{"formula": "O13Sn3Ta2Zn2", "sg": "No. 14", "xc": "r2SCAN", "bulk modulus B_0 [GPa]": 171}